DFT results

DFT-r2SCAN predicts that an O atom (bonded to 2 In and 1 Ga; 3.30 Å from the defect) at an O vacancy (charge 0; the missing O was bonded to 1 In, 2 Ga and 1 Zn; nearest metals Ga at 1.5 Å, Zn at 1.7 Å, Ga at 2.4 Å, In at 2.5 Å and In at 3.5 Å) in melt-quenched amorphous InGaZnO₄ (quench rate 270 K/ps) (remark: not checked against measurements; a learned potential made the glass; with the core hole its sign may differ) has an initial-state contribution to the O 1s binding energy shift from the average over O atoms in the defect-free film of -0.01 eV and an O 1s binding energy shift without final-state effects, relative to the same atom in the absence of the defect of 0.06 eV.